First-principles data

## diamond cubic elemental silicon [Fd-3m], Se substitutional neighboring the O interstitial, charge +1, spin 1/2, about Cs symmetry, nucleus: O with 2 Si at 1.60 to 1.64 Å, part of the defect, 3.86 Å from the atom with the most spin
DFT-HSE06 results
remark: probably depends on the cell's size
¹⁷O A-tensor eigenvalue of smallest magnitude: 0.56 MHz
intermediate-magnitude principal value of the ¹⁷O hyperfine tensor: 0.59 MHz
¹⁷O HFC principal value A_ii (greatest in magnitude): -2.32 MHz
A_iso^core(¹⁷O): 0.73 MHz